[PBEsol] As2Co (P21/c, monoclinic), (010) surface, 5.8 Å film: surface energy = 1.40 J/m2
[LDA] ε-Au3In, (100) surface, 9.4 Å film (remark: doubtful: it includes the strain energy of another functional's geometry): surface energy = 1.05 J/m2
[r2SCAN] TaW (Cmme, orthorhombic), (110) surface, 5.2 Å film: work function = 4.10 eV
[PBE] GeSiW (I4mm, tetragonal): lattice constant a = 3.287 Å, lattice constant c = 8.085 Å
[PET-OMat-S (machine-learned potential)] CoNi2Pd2 (I4mm, tetragonal): shear modulus (Hill average) = 74.96 GPa, Young's modulus (Hill average) = 196.9 GPa, elastic constant C11 = 299.4 GPa, elastic constant C12 = 88.79 GPa, elastic constant C13 = 145.5 GPa, elastic constant C33 = 228.8 GPa
[HSE06@PBE] ordered Ge0.25Si0.75O2 (C2/m, monoclinic): theoretical band gap = 6.06 eV
[revPBE] ordered MoTe1.5Se0.5, freestanding sheet (remark: doubtful): work function = 4.22 eV
[PBE] monoclinic HNaO (P21/m, monoclinic), (010) surface, 8.4 Å film: electron affinity = 1.45 eV
[r2SCAN] Bi2PbTe4, freestanding sheet: hole mass (harmonic mean over directions) = 0.280 m_e
[r2SCAN] Ge2Sc2Te5 (P-3m1, trigonal), neutral H at an interstitial site (H_i), 36-atom cell: theoretical widest gap near the Fermi level = 0.684 eV, theoretical gap between filled and empty levels = 0.684 eV
[PBEsol] O2Pr2Se (P-3m1, trigonal): magnetic moment = 0.80 μB/atom
[PBE] cuprite Cu2O, (111) surface, 7.5 Å film: electron affinity = 4.33 eV [expt.: Cu2O (Pn-3m): electron affinity = 3.1 eV (approximate value)]
[PBE+D3(BJ)] GaAlNP (R3m), Zn substituting for Ga, 1 in 7: theoretical gap between filled and empty levels = 0.000 eV
[LDA+U] CuSnO2 (P4mm): density of states within about 0.2 eV of the Fermi level = 0.432 states/eV per atom, mean Fermi velocity = 3.347 10⁵ m/s
[PBEsol] ordered Cd0.2Mg0.8Te (Cm, monoclinic): volume = 33.6 Å³/atom
[PBE] ordered Zr0.5Ti0.5Si (P21/m, monoclinic), (100) surface, 5.1 Å film (remark: doubtful: it includes the strain energy of another functional's geometry): surface energy = 1.79 J/m2